First-principles data

At the DFT (PBE) level, NiCu2 in Fmmm, #69 shows a theoretical VBM–CBM gap of 0.00 eV.

According to HSE06@PBE, the (001) face of B1 magnesium sulfide (7.8 Å thick film) has a theoretical VBM–CBM gap of 3.87 eV.